According to G0W0 from r²SCAN, with the vacuum from r²SCAN, the (100) Cs2Rb2BaSrTh2O8 surface (space group Pma2) has a depth of the G0W0 quasiparticle conduction band edge below the vacuum level of -2.43 eV and an IP (G0W0, most stable surface) of 2.95 eV.
At the band alignment in G0W0 (on r²SCAN's bands) level, the (01-12) InAlF6 surface (space group R-3) (remark: about 0.5 eV less on a face of like energy) shows a depth of the G0W0 quasiparticle conduction band edge below the vacuum level of 3.79 eV.